ScIrO4 (P21/c), interstitial Na; r2SCAN meta-GGA; relaxation volume Ω_rel of an interstitial sodium atom: 8.9 Å^3; Δμ_tot of the cell upon incorporation of a single Na atom: 0.99 Bohr magnetons
antifluorite magnesium germanide, Na in an interstitial position (Na_i); r2SCAN meta-GGA; relaxation volume Ω_rel of an interstitial sodium atom: 11.0 Å^3; Δμ_tot of the cell upon incorporation of a single Na atom: 0.00 Bohr magnetons
MgRuO4 (P2/c), interstitial Na; r2SCAN meta-GGA (remark: with one Mg atom pushed out of its site); relaxation volume Ω_rel of an interstitial sodium atom: 16.5 Å^3
MgB7 (magnesium heptaboride) (No. 74), Na in an interstitial position (Na_i); r2SCAN meta-GGA (remark: with one Mg atom pushed out of its site); relaxation volume Ω_rel of an interstitial sodium atom: 14.0 Å^3
WScN3 (No. 161), Na in an interstitial position (Na_i); r2SCAN meta-GGA; relaxation volume Ω_rel of an interstitial sodium atom: 15.9 Å^3; Δμ_tot of the cell upon incorporation of a single Na atom: 0.00 Bohr magnetons
Zr3Ca2O8 (No. 12), Na in an interstitial position (Na_i); r2SCAN meta-GGA; relaxation volume Ω_rel of an interstitial sodium atom: 6.3 Å^3; Δμ_tot of the cell upon incorporation of a single Na atom: 0.00 Bohr magnetons